[r²SCAN] H at the coincidence interface of Mo(110) with Ti-terminated TiN(111), most stable interstitial site, one solute atom per 0.98 nm², matched at 14:13 surface cells, rotated by 0.8°, TiN strained by 0.2% and -2.7% (remark: not checked against measurements; an idealized interface, with no sites tried inside the TiN): segregation energy relative to an interstitial site in bulk Mo (negative = favorable segregation) = -1.05 eV
[r²SCAN] zb-AlN:Y with Y on 25% of cation sites, stress-free, one quasi-random Al36Y12N48 cell (remark: not checked against measurements): relative energy with respect to the wurtzite phase = 150.7 meV per formula unit
[rev-vdW-DF2] CH3CCH on Ir(111) (remark: this method missed its lab check on binding energies): harmonic free energy of adsorption at 10 Pa and 200 °C = -1.71 eV, harmonic free energy of adsorption at 10 Pa and 300 °C = -1.44 eV, harmonic free energy of adsorption at 10 Pa and 400 °C = -1.17 eV
[rev-vdW-DF2] CH(CH2CH3)CH2CH2CH2CH2 ring adsorbed on Ru(10-11): change in zero-point energy upon adsorption = -0.09 eV, net Bader charge of the adsorbate = 0.01 e, adsorption-induced work function shift Δφ for a surface area of 0.93 nm² per adsorbate = -0.93 eV, upper end of the adsorbate's harmonic vibrational spectrum = 3024 cm-1
[transition-state theory on rev-vdW-DF2//r2SCAN+rVV10] clean (110) surface of molybdenum, reaction [C4H10O3P]* + Mo(CO)6 → [C4H10O3P]Mo(CO)5* + CO at a full inhibitor layer of butylphosphonic acid (bound by BuPO3H2 → PC4H10O3* + ½ H2; 5.9 per nm²), 1.54 nm² cell, gas at 10 Pa (remark: not checked against measurements; from a constrained structure, not a true saddle; its electronic state is in doubt; the final products' energy is unknown; with estimated vibrations): log10 of the net rate per site in s⁻¹ at 150 °C, ignoring competing reactions = -74.5, log10 of the net rate per site in s⁻¹ at 250 °C, ignoring competing reactions = -61.0, log10 of the net rate per site in s⁻¹ at 350 °C, ignoring competing reactions = -51.7
[transition-state theory with Eckart tunneling on ωB97M-V//ωB97X-D3(BJ)] gas-phase ligand metathesis Ir(acac)(CO)2 + SiCl4 → IrCl(CO)2 + SiCl3OC(CH3)(CHC(CH3)(O)), acac: acetylacetonate (remark: not checked against measurements): log10 of the bimolecular rate constant in cm³/(molecule·s) at 100 °C (high-pressure limit) = -27.9, log10 of the bimolecular rate constant in cm³/(molecule·s) at 200 °C (high-pressure limit) = -25.3, log10 of the bimolecular rate constant in cm³/(molecule·s) at 300 °C (high-pressure limit) = -23.6, log10 of the bimolecular rate constant in cm³/(molecule·s) at 400 °C (high-pressure limit) = -22.3
[ωB97M-V/SMD//B3LYP-D4 with no outer waters] [Cr(H2PO4)(H2O)5]²⁺(aq), octahedral, quartet, ligand bound by 1 phosphoryl O, protonated at phosphoryl O ×2; ligand, in any protonation state: phosphate: orbital energy of the HOMO = -11.190 eV, LUMO level (possibly a diffuse orbital) = -0.271 eV, continuum solvation energy = -961.0 kJ mol⁻¹, dipole moment about the center of mass = 16.79 D
[r²SCAN] amorphous-phase InGaZnO4, O atom (bonded to 2 In, 1 Ga and 1 Zn; 3.03 Å from the defect) at interstitial H (charge -1; as a hydroxyl; nearest metals Ga at 2.2 Å, Zn at 2.3 Å, Ga at 2.7 Å, Ga at 2.7 Å and In at 3.0 Å) (remark: not checked against measurements; a learned potential made the glass; metals trap two of the electrons, and in HSE06 such forms are almost never as stable as charge +1; without the cell's charged background, about 0.2 eV higher per unit of positive charge; with the core hole its sign may differ): O 1s BE shift (initial state only) vs. mean O BE of the defect-free film = 0.21 eV, initial-state ΔBE(O 1s) vs. the same atom without the defect = 0.15 eV
[rev-vdW-DF2//r2SCAN+rVV10] amorphous Al2O3 with 7.2 OH per 100 Å² of surface, Mo(CO)6 adsorbed on a full inhibitor layer of pivalic acid (bound by tBuCOOH + OH* → C5H9O2* + H2O; 3.6 per nm²), 1.11 nm² cell (remark: not checked against measurements; one patch of a glass that a learned potential made; the slab has a lower form): adsorption energy of the intact molecule, negative when bound = -0.30 eV
[HSE06] H interstitial in amorphous In-Sn-Zn-O (In:Sn:Zn = 3:1:2), 145-atom sample no. 1, Fermi level at the conduction band minimum, against ½H2 (remark: a learned potential made the glass; the activation energy is too high, to judge by measurements): E_f + Em (lowest formation energy, long-range migration barrier), q = +1 = -0.09 eV
[HSE06-D3(BJ)//r2SCAN+rVV10] bulk Cu2O (Pn-3m), etch reaction 1/2 Cu2O(s) + Hhfac(g) → Cu(hfac)(g) + 0.5 H2O(g) (remark: only r2SCAN+rVV10 has a lab check's verdict): energy change of the overall reaction per etched atom = 1.68 eV
[RPBE//rev-vdW-DF2] CH3I adsorbed on the Al-terminated Al3Ti(110) surface (remark: the same calculation in rev-vdW-DF2 missed its lab check): adsorbate binding energy (negative = attractive) = -0.01 eV, reaction energy to form it from the gases CH4, HI and H2 = 0.72 eV
[LAK ΔSCF on r2SCAN geometries] Mo(110)/amorphous SiO2/Mo(110) with an excess of 1.8 O atoms nm⁻², O atom (bonded to 2 Si at 1.64 to 1.70 Å with an angle of 102°; 3.6 Å from the defect's centre; 3.2 Å into the amorphous SiO2 from the electrode's outer plane) at Cl on O's site (2.0 Å into the amorphous SiO2 from the electrode's outer plane) in a stack (remark: atoms' shifts narrowly missed their lab check; one small model of the interface; the stack has a lower, rebuilt form; includes a wider rearrangement of the stack; atoms move off their sites): O 1s core-level shift relative to the same atom in the defect-free structure = -1.31 eV
[transition-state theory on RPBE//r2SCAN+rVV10] 2×1 reconstruction of the clean Si(001) surface, reaction AsH3(g) → AsH2* + H* (dissociative adsorption; AsH2 goes to the Si atom and H to the Sn atom) at the two atoms of one dimer (bare Si and bare Sn), 2.36 nm² cell (remark: r2SCAN+rVV10 missed its lab check on barriers; a lower path may exist): decadic logarithm of the rate per available site in 1/s, from the gas phase over the barrier, at 1 Torr and 400 °C = -0.9, decadic logarithm of the rate per available site in 1/s, from the gas phase over the barrier, at 1 Torr and 600 °C = -0.2, decadic logarithm of the rate per available site in 1/s, from the gas phase over the barrier, at 1 Torr and 800 °C = 0.4, decadic logarithm of the rate per available site in 1/s, from the gas phase over the barrier, at 1 Torr and 1000 °C = 0.7, log10 of the rate constant in s⁻¹ from the adsorbed state at 400 °C = 6.5, log10 of the rate constant in s⁻¹ from the adsorbed state at 600 °C = 7.9
[ωB97M-V/SMD//B3LYP-D4] the first intermediate in the aqueous cleavage of the Si-N bond of SiH(OH)2-NHSiH3 (a cluster model of silicon nitride) by F⁻, 3 further explicit waters, etchant at 1 mol/L, associative path; at this point: adduct: Si(central)–N(leaving) Wiberg index = 0.72, IAO partial charge of the central Si = 1.62 e, intrinsic atomic orbital (IAO) charge of the departing nitrogen = -1.18 e, Wiberg bond index of the newly formed Si–F bond = 0.42
[r2SCAN+rVV10//rev-vdW-DF2] surface reaction CH3N(CH3)CH2CN(CH3)CH3_ads → CH3N(CH2)CH2CN(CH3)CH3_ads + H_ads on single-crystal Co(0001) (remark: not checked against measurements): reaction energy at infinite separation of the adsorbed species = -0.13 eV